{"compound": "Fe2Pr2O3Se2", "space_group": "I4/mmm", "method": "v2-sregTM", "DOS within ~0.2 eV of EF [states/eV per atom]": 0.787, "spin polarization near EF [%]": 76.99, "maximum local spin moment [μ_B]": 3.132}
{"compound": "Pt2GeSi", "space_group": "Pmc21", "method": "PBEsol", "DOS within ~0.2 eV of EF [states/eV per atom]": 0.237}
{"compound": "Cu3Ni2Co2", "space_group": "Imm2", "method": "HSE06", "net magnetic moment μ [μ_B/atom]": 0.75}
{"compound": "Sn2Pb3MgTe6", "space_group": "P3m1", "method": "PET-OMat-S (machine-learned potential)", "elastic stiffness constant C44 [GPa]": 29.69, "Voigt-Reuss-Hill Poisson ratio ν_VRH": 0.295, "polycrystalline longitudinal elastic wave velocity vl [km/s]": 3.041, "shear sound speed (polycrystalline) [km/s]": 1.639, "Debye temperature (elastic) [K]": 169.6}